Simulation summary

HfN [Fm$\bar{3}$m, No. 225], nickel diffusion via vacancies, occupying the N lattice site, associated with a missing N atom / r²SCAN (remark: this method missed its lab check) / activation energy for diffusion with a frozen-in vacancy concentration: 3.21 eV
RuAl [Pm$\bar{3}$m, No. 221], platinum diffusion via vacancies, occupying the Ru lattice site, associated with a missing Ru atom / PBEsol on r2SCAN geometries (remark: the same calculation in r2SCAN missed its lab check) / activation energy for diffusion with a frozen-in vacancy concentration: 2.41 eV
MoN [Pnma, No. 62], silver diffusion via vacancies, replacing molybdenum, paired with a molybdenum vacancy, with b < c < a / optB86b-vdW on r2SCAN geometries (remark: the same calculation in r2SCAN missed its lab check; the perfect host can distort, which makes this less sure; a structure wasn't relaxed in its final electronic state) / activation energy for diffusion with a frozen-in vacancy concentration: 2.58 eV
NiAl [Pm$\bar{3}$m, No. 221], iron diffusion via vacancies, occupying the Al lattice site, associated with a missing Al atom / RPBE on r2SCAN geometries (remark: the same calculation in r2SCAN missed its lab check) / activation energy for diffusion with a frozen-in vacancy concentration: 1.97 eV
Al$_{3}$Sc [Pm$\bar{3}$m, No. 221], tungsten diffusion via vacancies, occupying the Al lattice site, associated with a missing Al atom / r²SCAN (remark: this method missed its lab check) / activation energy for diffusion with a frozen-in vacancy concentration: 2.19 eV
TiSi$_{2}$ [Fddd, No. 70], indium diffusion via vacancies, on the Si sublattice, in a pair with one Si vacancy, cell setting with a < b < c / r²SCAN (remark: this method missed its lab check) / activation energy for diffusion with a frozen-in vacancy concentration: 0.44 eV
Ti$_{5}$Si$_{3}$ [P6$_{3}$/mcm, No. 193], ruthenium diffusion via vacancies, occupying the Ti lattice site, associated with a missing Ti atom / optB86b-vdW on r2SCAN geometries (remark: the same calculation in r2SCAN missed its lab check) / activation energy for diffusion with a frozen-in vacancy concentration: 2.81 eV
TaSi$_{2}$ [P6$_{2}$22, No. 180], platinum diffusion via vacancies, occupying the Si lattice site, associated with a missing Si atom / optB86b-vdW on r2SCAN geometries (remark: the same calculation in r2SCAN missed its lab check) / activation energy for diffusion with a frozen-in vacancy concentration: 0.86 eV
Ti$_{2}$AlN [P6$_{3}$/mmc, No. 194], ruthenium diffusion via vacancies, occupying the Al lattice site, associated with a missing Al atom / PBEsol on r2SCAN geometries (remark: the same calculation in r2SCAN missed its lab check) / activation energy for diffusion with a frozen-in vacancy concentration: 0.84 eV
TiAl$_{3}$ [I4/mmm, No. 139], zinc diffusion via vacancies, occupying the Al lattice site, associated with a missing Al atom / PBEsol on r2SCAN geometries (remark: the same calculation in r2SCAN missed its lab check; an upper bound) / activation energy for diffusion with a frozen-in vacancy concentration: 0.82 eV
WSi$_{2}$ [I4/mmm, No. 139], tantalum diffusion via vacancies, occupying the W lattice site, associated with a missing W atom / optB86b-vdW on r2SCAN geometries (remark: the same calculation in r2SCAN missed its lab check; may not be converged with the cell's size; a structure wasn't relaxed in its final electronic state; an upper bound) / activation energy for diffusion with a frozen-in vacancy concentration: 6.67 eV
TaN [P$\bar{6}$m2, No. 187], cobalt diffusion via vacancies, occupying the Ta lattice site, associated with a missing Ta atom / RPBE on r2SCAN geometries (remark: the same calculation in r2SCAN missed its lab check) / activation energy for diffusion with a frozen-in vacancy concentration: 2.32 eV
WC [P$\bar{6}$m2, No. 187], ruthenium diffusion via vacancies, occupying the C lattice site, associated with a missing C atom / RPBE on r2SCAN geometries (remark: the same calculation in r2SCAN missed its lab check; an upper bound) / activation energy for diffusion with a frozen-in vacancy concentration: 2.24 eV
Mo$_{2}$C [Pbcn, No. 60], ruthenium diffusion via vacancies, on the Mo site, paired with a V_Mo, axes a < c < b / r²SCAN (remark: this method missed its lab check; a lower path may be missing) / activation energy for diffusion with a frozen-in vacancy concentration: 2.32 eV
Ti$_{2}$N [P4$_{2}$/mnm, No. 136], silicon diffusion via vacancies, occupying the Ti lattice site, associated with a missing Ti atom / optB86b-vdW on r2SCAN geometries (remark: the same calculation in r2SCAN missed its lab check) / activation energy for diffusion with a frozen-in vacancy concentration: 1.66 eV
MoC [P-6m2], Al migration by the vacancy mechanism, on C's site, paired with a vacancy of C / r²SCAN (remark: this method missed its lab check; an upper bound) / activation energy for diffusion with a frozen-in vacancy concentration: 2.07 eV